Simulation summary

Compound & Theory & Separation work [J/m²] & Shortest nearest-neighbor distance across the interface [Å] & Interface dipole barrier [eV] \\
\hline
P63mc CdS(10-10) on C2/m Zn2V2O7(111) & r2SCAN+rVV10 & 0.581 & 2.27 & 0.286 \\
hexagonal BeO(10$\bar{1}$0)/trigonal Mg$_4$Ta$_2$O$_9$(0001) junction & r2SCAN+rVV10 & 1.60 & 1.70 & 1.29 \\